| Crystal | Space group | System | Functional | Remark | Result |
|---|---|---|---|---|---|
| the reaction MoHOF3* → MoOF3* + H* on Mo(110) | - | - | harmonic transition-state theory on RPBE//rev-vdW-DF2 | - | log10 kf(200 °C) in s⁻¹ 10.6; log10 kf(300 °C) in s⁻¹ 11.1; log10 kf(400 °C) in s⁻¹ 11.5; base-10 logarithm of the per-site reverse rate constant in s⁻¹ at 300 °C and unit coverages 2.9 |
| an O vacancy with added H near the interface of amorphous HfO2 on amorphous InGaZn4O7 | - | 1.0 Å into the amorphous HfO2 from interface 1 | HSE06 hybrid DFT | one site in one model; the defect moves or rebonds away from this site; a lower structure may be missing; the passivant doesn't stay bonded at the defect; includes a wider rearrangement of the stack; its depth differs with its charge; not checked against measurements | binding energy with respect to atomic H (positive = exothermic binding) at EF = EV of amorphous InGaZn4O7 5.13 eV; energy required to remove the H atom to a free atom, with the Fermi level at midgap of amorphous InGaZn4O7 3.89 eV; dissociation energy for release of a free H atom, EF = E_CBM of a-InGaZn4O7 2.65 eV |
| *Pt(CH3)2 + *O → *Pt(CH2)(CH3) + *OH on Pt(111) | - | - | rev-vdW-DF2 | this method missed its lab check | Ea relative to separately adsorbed reactants 1.11 eV |
| W(110) (clean surface) | - | surface W atom (bonded to 10 W, and to 3 C of the adsorbate; level with the adsorbate-free surface's top heavy atom) beside intact adsorbed PhSH, surface concentration Γ = 0.88 nm⁻² | RPBE ΔSCF on r²SCAN+rVV10 geometries | its lab check passed, but had no case like this; at best metastable, as a reacted form is lower | W 4f7/2 core-level binding energy relative to EF (calibrated against one experimental peak) 31.20 eV; ΔEB(W 4f7/2) relative to the substrate line -0.19 eV |
| Ag at the Σ5 (001) twist grain boundary in fcc Rh | - | one solute atom per 0.72 nm² | DFT (PBEsol) | the same calculation in r2SCAN missed its lab check | energy change on moving the solute from a substitutional site in bulk Rh to the most stable segregation site -0.69 eV |
| Al(CH3CH(CH2)CH3)3* + TiF4* → Al(CH3CH(CH2)CH3)3F* + TiF3* on the Al-terminated γ-TiAl(110) surface | - | - | rev-vdW-DF2 | this method missed its lab check; a lower path, on which other bonds change too, may exist; a much lower path may exist; further bonds break past the saddle | Ea relative to separately adsorbed reactants 2.15 eV |
| BaAl2Si2 | Pnma | r2SCAN structure, axes b < a < c | LAK + Boltzmann transport with a constant relaxation time | the same calculation in r2SCAN missed its lab check on Hall coefficients for a constant mean free path; its Fermi surface is small, so slight doping could change this greatly; the mean Hall coefficient's sign depends on the scattering that is assumed; so anisotropic that a polycrystal's value can lie far from the mean | normal Hall coefficient at 295 K (low field along a, negative for n-type conduction) 7.27 ×10⁻¹⁰ m³/C; weak-field ordinary Hall coefficient at 295 K with the magnetic field along the b axis -102 ×10⁻¹⁰ m³/C; ordinary part of the weak-field Hall coefficient at 295 K for H//c (RH < 0 if electron-like) -439 ×10⁻¹⁰ m³/C; direction-averaged ordinary low-field Hall coefficient RH at 295 K (negative for electrons) -178 ×10⁻¹⁰ m³/C |
| wurtzite Ga0.75Sc0.25N doped with 8.33% In on the cation sites | - | cell and ions relaxed to zero stress, single Ga32Sc12In4N48 SQS cell | r²SCAN+rVV10 | - | average Born effective charge of Ga perpendicular to the c axis 2.70 e; Z*33(Ga), mean, with axis 3 along c 2.80 e; average Born effective charge of In perpendicular to the c axis 2.75 e; Z*33(In), mean, with axis 3 along c 2.93 e; average Born effective charge of Sc perpendicular to the c axis 3.01 e; Z*33(Sc), mean, with axis 3 along c 3.30 e |
| gas-phase dissociation Ru(CO)3(CNMe)⁻ → Ru(CO)3 + CNMe⁻ (as loosely held pieces) | - | CNMe: methyl isocyanide | ωB97M-V//ωB97X-D3(BJ) | not checked against measurements | dissociation energy at 0 K 3.21 eV |
| interstitial hydrogen near the interface between amorphous SiO2 and the underlying amorphous InGaZnO4 | - | 6.0 Å from interface 2 in a-SiO2, bonded to 1 O for q = +1 and to 1 Si for q = -1, EF at the VBM of a-InGaZnO4, relative to H2 molecules | r2SCAN meta-GGA | one site in one model; its depth differs with its charge; not checked against measurements | E^f (q = +1) -2.96 eV; E^f (q = -1) 4.55 eV |
| rhombohedral yttrium oxyfluoride | - | fluorine-site carbon | HSE06 hybrid DFT | the host's gap may be too narrow | (2-/3-) triple acceptor level above the valence band 4.93 eV; (2-/3-) triple acceptor level below the conduction band 1.70 eV |
| wurtzite gallium(III) nitride | P6_3mc, #186 | interstitial nitrogen complexed with hydrogen in an interstitial position, global-minimum configuration found for each charge state | DD-r²SCAN | not checked against measurements | algebraically smallest eigenvalue of Pij, the elastic dipole tensor, in the +1 charge state with EF at the valence-band edge (positive if the crystal expands) 14.1 eV; intermediate principal value of the elastic dipole tensor (positive = expansive) for charge state +1, Fermi level at the VBM 14.8 eV; largest principal value of the elastic dipole tensor in charge state +1 with the Fermi level at the VBM (positive for lattice expansion) 25.7 eV |
| aqueous-phase Si–N bond cleavage by H2O in the silicon nitride model cluster Si(NH2)(OH)2-NH2 | - | 3 further explicit waters, in pure water, a second alternative to the lowest path found, associative path | PBE0-D3(BJ)/SMD//B3LYP-D4 | this method missed its lab check; ωB97M-V's Si-N barriers are far below those from measured etch rates | effective activation Gibbs energy at 25 °C (maximum rise above the lowest preceding minimum, reactants included) 52.4 kJ/mol |
| monoclinic HfO2 | P21/c | Fe on Hf's site, charge +1, spin 5/2, about C1 symmetry, nucleus: O with 1 Fe at 1.98 Å and 3 Hf at 2.18 to 2.46 Å, 1.98 Å from the atom with the most spin | HSE06 hybrid DFT | - | local p-channel spin population (PAW-sphere projection) 0.009 electrons |
| the reaction N2H4* → NH2NH* + H* on Ir(111) precovered with 3.9 NH per nm² | - | 1.03 nm² cell | r²SCAN+rVV10//rev-vdW-DF2 | the same calculation in rev-vdW-DF2 missed its lab check on clean surfaces' barriers; the layer has a lower arrangement that the search missed; the search may have missed a lower arrangement of the layer | activation energy from the adsorbed reactant 0.69 eV; reverse activation energy relative to the separately adsorbed products 0.72 eV; change in transition-state energy from the clean surface, with both energies relative to the gas 0.49 eV |
| EtNH2 adsorbed on hydroxylated anatase TiO2(001), with 4.7 terminal OH per nm² | - | coverage 0.78 per nm², intact | r²SCAN+rVV10 | the real surface's reconstruction is left out; at best metastable, as a reacted form is lower in r2SCAN+rVV10 | shortest adsorbate–surface N–Ti distance 2.25 Å; largest change in C-N bond length on adsorption 0.017 Å |
| the aqueous cleavage of the Ge-H bond of Ge(GeH3)3-H (a cluster model of germanium) by F⁻ | - | 3 further explicit waters, etchant at 1 mol/L, direct path with no adduct | PBE0-D3(BJ)/SMD//B3LYP-D4 | this method missed its lab check; the change with temperature is unreliable; ωB97M-V's barriers for Ge and SiGe are far above those from measured etch rates | decadic logarithm of the Eyring–Polanyi rate per bond in s⁻¹ at 80 °C with etchant at 1 mol dm⁻³ -13.7 |
| amorphous oxide with a metal composition of In:Ga:Zn = 3:1:2 | - | O atom (bonded to 2 In, 1 Ga and 1 Zn; to 1 In, 1 Ga and 1 Zn without the defect; 3.07 Å from the defect) at an O vacancy (charge +2; the missing O was bonded to 2 In and 1 Ga; nearest metals In at 2.2 Å, In at 2.5 Å, Ga at 3.0 Å, Ga at 3.1 Å and In at 3.3 Å) | r2SCAN meta-GGA | not checked against measurements; a learned potential made the glass; includes a lasting rearrangement of the glass; without the cell's charged background, about 0.2 eV higher per unit of positive charge; with the core hole its sign may differ | initial-state O 1s core-level binding energy shift relative to the O average in the defect-free film 0.07 eV; initial-state O 1s core-level binding energy shift relative to the same atom in the defect-free structure 0.32 eV |
| gas-phase dissociative ionization e⁻ + HfH(iPr)3 → HfH(iPr)2⁺ (rearranged) + iPr + 2 e⁻ | - | - | ωB97M-V//ωB97X-D3(BJ) | not checked against measurements | thermochemical onset at 0 K 8.52 eV |
| monoclinic gallia | - | oxygen-site carbon, O site type: 3 × Ga at mean 1.91 Å, spin polarization 0 μB at q = +4 and 1 μB at q = +3, metastable minimum used for q = +4 | r2SCAN meta-GGA | it has rearranged away from the named sites; one charge is never the lowest (negative U); an unsure charge correction; from an extrapolated curve; such values missed their lab check | ΔE_rel at q = +3, initial geometry q = +4 1.40 eV; Huang–Rhys S of the final charge state +3 after a vertical transition at the geometry of charge state +4 34 |
| Si_Ti in the TiN(001)/a-HfO2/TiN(001) stack with 5.2 excess O per nm² | - | 0.9 Å from the outermost atomic plane of the electrode at interface 1, coordinated by 5 N and 1 O, 8.6×10¹³ cm⁻² | LAK | one site in one model; the defect moves or rebonds away from this site; includes another atom's leaving its site; not checked against measurements | E^f (electrode Fermi level, μ_Si from Si, μ_Ti from hcp Ti) 1.18 eV |
| Ru (ruthenium metal) | P6_3/mmc, #194 | Zr substituting for Ru at the unstable stacking fault for 1/3[-12-10] slip on (10-10) | r2SCAN meta-GGA | - | net atomic charge of Zr from Bader analysis, site nearest the fault plane 1.62 e; nearest-neighbour distance of Zr at the site closest to the fault plane 2.566 Å; QTAIM charge of Zr at a site remote from the fault 1.57 e; shortest bond length of Zr in the bulk-like region away from the fault 2.705 Å; relaxation volume Ω_rel in the bulk-like region distant from the fault 6.9 Å³ |
| Al3Ti (titanium trialuminide) | I4/mmm, #139 | unsupported 0.69-nm-thick nanosheet with (112) faces, made, D022 structure, 3 atomic layers | r2SCAN meta-GGA | this method missed its lab check on elements' work functions; magnetic here, unlike the bulk, perhaps spuriously | work function Φ 4.10 eV |
| zincblende aluminum arsenide | - | nitrogen in an interstitial position | r²SCAN with HSE06 band edges | a lower state may be missing | (+/0) donor level above the valence band 0.32 eV; (+/0) donor level below the conduction band 1.77 eV; (0/-) acceptor level above the valence band 1.23 eV; (0/-) acceptor level below the conduction band 0.86 eV; (-/3-) transition level above the valence band 1.69 eV; (-/3-) transition level below the conduction band 0.40 eV |
| the aqueous oxidation of the Ge-Si bond of GeF3-SiH3 (a cluster model of SiGe) by HO2⁻ | - | 3 further explicit waters, etchant at 1 mol/L, multistep oxidation | ωB97M-V/SMD//B3LYP-D4 | this method missed its lab check | relative electronic energy of the pre-reactive complex (separated reactants set to zero) -20.3 kJ/mol; electronic energy of the intermediate relative to the separated reactants (with the bond broken and nothing in its place) -208.9 kJ/mol; electronic energy of the second transition state relative to the separated reactants (Ge-O forms and O-O breaks) -125.5 kJ/mol; product complex (PC) electronic energy relative to infinitely separated reactants -594.4 kJ/mol |
| the first intermediate in the aqueous cleavage of the Si-Ge bond of Si(GeH3)2(OH)-GeH3 (a cluster model of SiGe) by F⁻ | - | 3 further explicit waters, etchant at 1 mol/L, associative path; at this point: adduct | ωB97M-V/SMD//B3LYP-D4 | - | WBI(Si–Ge_leaving) 0.75; intrinsic atomic orbital (IAO) charge on the Si center 0.88 e; IAO atomic charge on the departing Ge atom 0.00 e; new-bond Si–F Wiberg index 0.36 |
| TaN (tantalum mononitride) | P-6m2, #187 | V_N–O complex, O adjacent to 6 Ta and 8 N, including the cost of creating the N vacancy, relative to gas-phase O2 and pure nitrogen | RPBE on rescaled r²SCAN geometries | not checked against measurements | energy of solution ΔE_sol (ZPE not included) -0.59 eV; solution energy with zero-point vibrational energy (ZPVE) evaluated at the r2SCAN level -0.55 eV |
| the gas-phase dissociation MoMe2 → MoMe + CH3 | - | - | CCSD(T)//ωB97X-D3(BJ) | not checked against measurements | D_0 2.30 eV |
| amorphous SiO2/monolayer MoS2 stack | - | mean line of the regular Si atoms inside the amorphous SiO2 in a stack | PBEsol ΔSCF on HSE06+D3(BJ) geometries | one small model of the interface | core-level Si 2p binding energy (from the valence band maximum of monolayer MoS2, calibrated to one measured line) 102.50 eV |
| vapor-phase BH3 addition to MoOCl4 producing MoH(BH2O)Cl4 | - | - | transition-state theory with Eckart tunneling on CCSD(T)//ωB97X-D3(BJ) | not checked against measurements; one step's saddle wasn't found in DFT; may be far slower at low pressure; its basis overbinds saddles with such heavy atoms, so the barrier is probably too low | base-10 logarithm of the limiting high-pressure rate constant k∞ in cm³ molecule⁻¹ s⁻¹ at 100 °C -15.2; base-10 logarithm of the limiting high-pressure rate constant k∞ in cm³ molecule⁻¹ s⁻¹ at 200 °C -14.7; base-10 logarithm of the limiting high-pressure rate constant k∞ in cm³ molecule⁻¹ s⁻¹ at 300 °C -14.3; base-10 logarithm of the limiting high-pressure rate constant k∞ in cm³ molecule⁻¹ s⁻¹ at 400 °C -14.1 |
| reaction Ti(HN(CH3)2)(N(CH3)2)2(NH2)(Cp)* → Ti(N(CH3)2)2(NH2)(Cp)* + HN(CH3)2* on N/Ti-terminated TiN(100) | - | - | harmonic transition-state theory on rev-vdW-DF2 | this method missed its lab check on barriers | log10 kf(200 °C) in s⁻¹ 12.9; log10 kf(300 °C) in s⁻¹ 12.9; log10 kf(400 °C) in s⁻¹ 12.9; base-10 logarithm of the per-site reverse rate constant in s⁻¹ at 300 °C and unit coverages -3.7 |
| amorphous oxide with a metal composition of In:Ga:Zn = 5:1:3 | - | In atom (bonded to 5 O; 3.42 Å from the defect) at an O vacancy holding one H (charge +1; as H on metal; the missing O was bonded to 3 In and 1 Zn; nearest metals In at 2.0 Å, In at 2.4 Å, In at 2.5 Å, Zn at 2.9 Å and In at 3.4 Å) | LAK on r²SCAN geometries | such values missed their lab check, which had only other elements; a learned potential made the glass; the structure isn't a minimum in HSE06 | ¹¹⁵In NQCC (C_Q) 227 MHz |